Simulation summary

HISS gives the (10-10) surface of Cs2SrMnBr6 (P-3m1) (13.3 Å film) a largest spin moment on one atom of 4.705 μB. r2SCAN meta-GGA predicts that intermetallic MnGa3 (P4_2/mnm) has a largest spin moment on one atom of 1.151 μB.